Cs2PuBr6 (P-3m1)
functional: PBEsol
average volume per atom: 36.1 Å^3/atom

HgSnSe2 (P4/mmm)
functional: r2SCAN
E_f: -0.28 eV per atom

ZnGeO3 (Amm2), +3% uniaxial strain along [010]
functional: SevenNet-l3i5 (machine-learned potential)
average volume per atom: 15.0 Å^3/atom

HgAl4As4Se (R3m)
functional: PET-OMat-S (machine-learned potential)
remark: without LO-TO splitting
highest-frequency Γ mode without LO–TO splitting: 379 1/cm